Ni4CaP2 in P4_2/mnm, #136 was studied in r2SCAN meta-GGA, where its volume equals 12.7 Å³/atom.
Within r2SCAN meta-GGA, Au5Si in Cm, #8 is found to have an interband ε2 (3 eV) of 10 and an interband ε2 (5 eV) of 5.7.
Within r2SCAN+rVV10, La3SbN in P4/mbm, #127 is found to have a nearest neighbours (La–N) of 2.53 Å and a nearest neighbours (La–Sb) of 3.45 Å.
Within r2SCAN meta-GGA, Ra2PtCmO6 in Fm-3m, #225 is found to have a colour CIELAB (L*) of 46, a colour CIELAB (a*) of -3, a colour CIELAB (b*) of -13 and a colour CIELAB (C*) of 14.